Simulation summary

According to HSE12s, YRuIrSi2 (I-4m2) has an electronic DOS in a window of about ±0.4 eV centered on the Fermi energy of 0.274 states/eV per atom.